DFT results

Compound, System, Method, Remark, "Distance of the deepest charge transition level from the closer band edge, calculated with DD-RSH-CAM [eV]", Interstitial H donor level below the CBM (DD-RSH-CAM) [eV]
zinc oxide, H in an interstitial position (H_i), a hydrogen-like model (on r²SCAN's band mass), a hydrogen-like estimate, 0.03, 0.03